Calculated properties

- theta-Al2O3 in C2/m, Hf on Al's site next to a vacancy of O, charge 0, spin 1/2, on the Al site with 6 O at a mean 1.93 Å and the O site with 3 Al at a mean 1.79 Å, about Cs symmetry, nucleus: O with 2 Al at 1.75 to 1.89 Å and 1 Hf at 2.07 Å, 2.07 Å from the atom with the most spin, mean of 2 alike: hybrid DFT (HSE06) (remark: the sign means little, as η is near 1) quadrupole coupling eQVzz/h of ¹⁷O -2.35 MHz, field-gradient asymmetry η 0.92
- monoclinic HfO2 in P21/c, S on O's site next to Sr on Hf's site, charge +1, spin 1/2, on the O site with 3 Hf at a mean 2.08 Å, about C1 symmetry, nucleus: O with 1 S at 2.03 Å and 3 Hf at 2.15 to 2.21 Å, 2.03 Å from the atom with the most spin: r2SCAN on HSE06 geometries (remark: this charge is never the stable one) quadrupole coupling eQVzz/h of ¹⁷O -4.63 MHz, net spin on the atom (in its Voronoi cell) 0.212 electrons
- baddeleyite (ZrO2), Ga on the Zr site paired with Nb on the Zr site, charge +1, spin 1/2, about C1 symmetry, nucleus: O with 1 Ga at 2.15 Å and 2 Zr at 2.27 to 2.31 Å, with the most spin: r2SCAN on HSE06 geometries (remark: a lower, rearranged state exists) quadrupole coupling eQVzz/h of ¹⁷O -12.8 MHz, net spin on the atom (in its Voronoi cell) 0.805 electrons